Calculated properties

## In3GaTe3Se (Pm)
r²SCAN+D3(BJ) results
hole mass (harmonic mean over directions): 0.246 m_e
energy of mixing from In3GaSe4 and In3GaTe4 in the R3m structure: 19.20 meV/atom